hexagonal GaAuMg (P-62m), at the r2SCAN equilibrium geometry by r2SCAN + SOC + Boltzmann transport with a constant mean free path (remark: the same calculation in r2SCAN missed its lab check; the mean Hall coefficient's sign depends on the scattering that is assumed) => apparent carrier density from the size of the mean Hall coefficient at 295 K 7.90 ×10²² cm⁻³, Hall mobility at 295 K per nm of mean free path 0.518 cm²/(V s)
orthorhombic PdBaAs2 (Cmcm), r²SCAN meta-GGA geometry, axes labelled b, a, c from longest to shortest by r2SCAN + Boltzmann transport with a constant mean free path (remark: this method missed its lab check; may not be converged; so anisotropic that a polycrystal's value can lie far from the mean) => apparent carrier density from the size of the mean Hall coefficient at 295 K 1.73 ×10²² cm⁻³, Hall mobility at 295 K per nm of mean free path 1.53 cm²/(V s)
B19 PtMo, structure optimized with r2SCAN, axes chosen so that c > a > b by PBEsol + Boltzmann transport with a constant mean free path (remark: the same calculation in r2SCAN missed its lab check; so anisotropic that a polycrystal's value can lie far from the mean) => apparent carrier density from the size of the mean Hall coefficient at 295 K 4.99 ×10²² cm⁻³, Hall mobility at 295 K per nm of mean free path 1.34 cm²/(V s)
orthorhombic In11Sr3 (Immm), r²SCAN geometry, a < b < c setting by HSE06 + Boltzmann transport with a constant mean free path (remark: the same calculation in r2SCAN missed its lab check) => apparent carrier density from the size of the mean Hall coefficient at 295 K 8.96 ×10²² cm⁻³, Hall mobility at 295 K per nm of mean free path 0.331 cm²/(V s)
Ba3Ge2N2 (P21/m), r2SCAN structure, axes b < a < c by PBEsol + Boltzmann transport with a constant mean free path (remark: the same calculation in r2SCAN missed its lab check; without dispersion, so weakly bound layers or chains may lie too far apart; so anisotropic that a polycrystal's value can lie far from the mean; numerically unsure, as it hardly conducts in one direction) => apparent carrier density from the size of the mean Hall coefficient at 295 K 0.672 ×10²² cm⁻³
tetragonal PdNa2H2 (I4/mmm), at the r2SCAN equilibrium geometry by r2SCAN + SOC + Boltzmann transport with a constant mean free path (remark: the same calculation in r2SCAN missed its lab check; so anisotropic that a polycrystal's value can lie far from the mean) => apparent carrier density from the size of the mean Hall coefficient at 295 K 0.0751 ×10²² cm⁻³, Hall mobility at 295 K per nm of mean free path 10.2 cm²/(V s)
ZrGeTe (P4/nmm), r2SCAN structure by LAK + Boltzmann transport with a constant mean free path (remark: the same calculation in r2SCAN missed its lab check; so anisotropic that a polycrystal's value can lie far from the mean) => apparent carrier density from the size of the mean Hall coefficient at 295 K 0.497 ×10²² cm⁻³, Hall mobility at 295 K per nm of mean free path 4.00 cm²/(V s)
hexagonal Al3Zr3C5 (P6_3/mmc), at the r2SCAN equilibrium geometry by HSE06 + Boltzmann transport with a constant mean free path (remark: the same calculation in r2SCAN missed its lab check; so anisotropic that a polycrystal's value can lie far from the mean; numerically unsure, as it hardly conducts in one direction) => apparent carrier density from the size of the mean Hall coefficient at 295 K 1.20 ×10²² cm⁻³
CaNiGe (P4/nmm), r2SCAN structure by HSE06 + Boltzmann transport with a constant mean free path (remark: the same calculation in r2SCAN missed its lab check; so anisotropic that a polycrystal's value can lie far from the mean) => apparent carrier density from the size of the mean Hall coefficient at 295 K 6.99 ×10²² cm⁻³, Hall mobility at 295 K per nm of mean free path 0.754 cm²/(V s)
LuNiPb (P-62m), r2SCAN structure by r2SCAN + SOC + Boltzmann transport with a constant mean free path (remark: the same calculation in r2SCAN missed its lab check; so anisotropic that a polycrystal's value can lie far from the mean) => apparent carrier density from the size of the mean Hall coefficient at 295 K 0.596 ×10²² cm⁻³, Hall mobility at 295 K per nm of mean free path 4.23 cm²/(V s)
D024 Pt3Hf, at the r2SCAN equilibrium geometry by r2SCAN + Boltzmann transport with a constant mean free path (remark: this method missed its lab check; the bands' parts of the mean Hall coefficient nearly cancel, so unequal scattering could change even its sign) => apparent carrier density from the size of the mean Hall coefficient at 295 K 0.885 ×10²² cm⁻³, Hall mobility at 295 K per nm of mean free path 0.992 cm²/(V s)
tetragonal V2H (divanadium hydride) (I4_1/amd), at the r2SCAN equilibrium geometry by LAK + Boltzmann transport with a constant mean free path (remark: the same calculation in r2SCAN missed its lab check) => apparent carrier density from the size of the mean Hall coefficient at 295 K 4.15 ×10²² cm⁻³, Hall mobility at 295 K per nm of mean free path 1.92 cm²/(V s)
orthorhombic IrTaSi (Pnma), structure optimized with r2SCAN, axes chosen so that c > a > b by HSE06 + Boltzmann transport with a constant mean free path (remark: the same calculation in r2SCAN missed its lab check) => apparent carrier density from the size of the mean Hall coefficient at 295 K 1.69 ×10²² cm⁻³, Hall mobility at 295 K per nm of mean free path 0.739 cm²/(V s)
CrB-type NiHf, r²SCAN meta-GGA geometry, axes labelled b, c, a from longest to shortest by PBEsol + Boltzmann transport with a constant mean free path (remark: the same calculation in r2SCAN missed its lab check) => apparent carrier density from the size of the mean Hall coefficient at 295 K 16.0 ×10²² cm⁻³, Hall mobility at 295 K per nm of mean free path 0.278 cm²/(V s)
HfRuGe (P-62m), r2SCAN structure by LAK + Boltzmann transport with a constant mean free path (remark: the same calculation in r2SCAN missed its lab check; so anisotropic that a polycrystal's value can lie far from the mean) => apparent carrier density from the size of the mean Hall coefficient at 295 K 0.714 ×10²² cm⁻³
cubic YB12 (yttrium dodecaboride) (Fm-3m), at the r2SCAN equilibrium geometry by LAK + Boltzmann transport with a constant mean free path (remark: the same calculation in r2SCAN missed its lab check) => apparent carrier density from the size of the mean Hall coefficient at 295 K 1.32 ×10²² cm⁻³, Hall mobility at 295 K per nm of mean free path 2.54 cm²/(V s)
ZrRe2 (P63/mmc), r2SCAN structure by LAK + Boltzmann transport with a constant mean free path (remark: the same calculation in r2SCAN missed its lab check) => apparent carrier density from the size of the mean Hall coefficient at 295 K 10.7 ×10²² cm⁻³, Hall mobility at 295 K per nm of mean free path 0.503 cm²/(V s)
Ta3Ga2 (P4/mbm), r2SCAN structure by r2SCAN + Boltzmann transport with a constant mean free path (remark: this method missed its lab check; so anisotropic that a polycrystal's value can lie far from the mean) => apparent carrier density from the size of the mean Hall coefficient at 295 K 2.71 ×10²² cm⁻³, Hall mobility at 295 K per nm of mean free path 1.21 cm²/(V s)
CaPb (P4/mmm), r2SCAN structure by HSE06 + Boltzmann transport with a constant mean free path (remark: the same calculation in r2SCAN missed its lab check; the lattice has imaginary phonons at 295 K in one or more functionals; the mean Hall coefficient's sign depends on the scattering that is assumed; so anisotropic that a polycrystal's value can lie far from the mean) => apparent carrier density from the size of the mean Hall coefficient at 295 K 4.05 ×10²² cm⁻³, Hall mobility at 295 K per nm of mean free path 1.07 cm²/(V s)
hexagonal Hf2S (dihafnium sulfide) (P6_3/mmc), at the r2SCAN equilibrium geometry by r2SCAN + Boltzmann transport with a constant mean free path (remark: this method missed its lab check) => apparent carrier density from the size of the mean Hall coefficient at 295 K 0.610 ×10²² cm⁻³, Hall mobility at 295 K per nm of mean free path 4.15 cm²/(V s)
tetragonal Mg2BaGe2 (I4/mmm), at the r2SCAN equilibrium geometry by LAK + Boltzmann transport with a constant mean free path (remark: the same calculation in r2SCAN missed its lab check; the mean Hall coefficient's sign depends on the scattering that is assumed) => apparent carrier density from the size of the mean Hall coefficient at 295 K 1.17 ×10²² cm⁻³, Hall mobility at 295 K per nm of mean free path 0.715 cm²/(V s)
skutterudite nickel triphosphide, at the r2SCAN equilibrium geometry by LAK + Boltzmann transport with a constant mean free path (remark: the same calculation in r2SCAN missed its lab check) => apparent carrier density from the size of the mean Hall coefficient at 295 K 2.00 ×10²² cm⁻³, Hall mobility at 295 K per nm of mean free path 1.43 cm²/(V s)
hexagonal IrLi (P-6m2), at the r2SCAN equilibrium geometry by PBEsol + Boltzmann transport with a constant mean free path (remark: the same calculation in r2SCAN missed its lab check; so anisotropic that a polycrystal's value can lie far from the mean; numerically unsure, as it hardly conducts in one direction) => apparent carrier density from the size of the mean Hall coefficient at 295 K 5.69 ×10²² cm⁻³
tetragonal Cu4KS3 (P4/mmm), at the r2SCAN equilibrium geometry by r2SCAN + Boltzmann transport with a constant mean free path (remark: this method missed its lab check; so anisotropic that a polycrystal's value can lie far from the mean) => apparent carrier density from the size of the mean Hall coefficient at 295 K 0.621 ×10²² cm⁻³, Hall mobility at 295 K per nm of mean free path 3.41 cm²/(V s)